Simulation summary

| compound | symmetry | functional | E_form of a 5 nm particle from MLFF-relaxed slabs not re-relaxed in DFT [eV/atom] |
|---|---|---|---|
| CoHfF6 | R-3 | r2SCAN+U, with faces that a learned potential relaxed and DFT didn't | -3.368 |
| Ruddlesden-Popper Sr3Mo2O7 | - | r2SCAN, with faces that a learned potential relaxed and DFT didn't | -2.558 |